Calculated properties

crystal & symmetry & method & remark & result \\
\hline
Dy5Zn3 & P4/mmm, no. 123 & DFT-r2SCAN & 4f moments left out; the magnetic order is undecided & magnetization M 0.16 μ_B/atom \\
double perovskite cesium sodium scandium chloride & - & r2SCAN+rVV10 & - & formation energy -2.48 eV per atom \\
PrNi5Sn(10-10) surface & P63/mmc, no. 194 & DFT-r2SCAN & - & adsorption energy of H2O calculated with the r²SCAN functional -0.73 eV; adsorption energy of NH3 calculated with the r²SCAN functional -0.96 eV; r2SCAN adsorption energy difference (H2O minus NH3) 0.225 eV \\
Rh2B & Pnma & DFT-r2SCAN & - & magnetization M 0.00 μ_B/atom \\